We ran DFT (r2SCAN) on RbAlSiO4 (P6_3) and found that its net magnetic moment is 0.00 μB/atom.

We ran DFT (r2SCAN) on ThFe3Al2 (Cmmm) and found that its largest atomic moment is 2.63 μB, its magnetisation is 0.84 T, its size of the spin polarisation at Fermi level is 25 % and its lead of parallel spins over the best other order is 47 meV per magnetic atom.

When palmierite-type strontium phosphate is calculated with hybrid DFT (HSE06), the calculated least direct gap is 7.57 eV, the density is 4.49 g/cm³ and the energy above competing phases is -27 meV/atom. Experiment gives Sr3(PO4)2 (R-3m) a density of 4.53 g/cm³ (trigonal).

We ran r²SCAN+U on La2MnPdO6 (P2_1/c) and found that its volume is 12.7 Å³/atom.

We ran r²SCAN+rVV10 on RbCu2FeS3 (Pmm2) and found that its density is 4.48 g/cm³, its energy above competing phases is 43 meV/atom, its cohesive energy is 3.98 eV/atom and its states at Fermi level is 0.14 per eV per atom.

We ran DFT (r2SCAN) on germanium diarsenide (GeAs2) (P-3m1) and found that its density is 6.31 g/cm³, its cohesive energy is 3.02 eV/atom and its states at Fermi level is 0.426 per eV per atom.

When magnesium orthotellurate (Mg3TeO6) (R-3) is calculated with DFT (PBE), the density is 4.30 g/cm³, the energy above competing phases is -89 meV/atom and the cohesive energy is 4.66 eV/atom. Experimentally, it has a density of 4.45 g/cm³ (single crystal, X-ray density, X-ray diffraction).

We ran DFT (r2SCAN) on ScMnP (Pnma) and found that its largest atomic moment is 3.23 μB, its magnetisation is 0.75 T, its size of the spin polarisation at Fermi level is 87 % and its lead of parallel spins over the best other order is 16.8 meV per magnetic atom.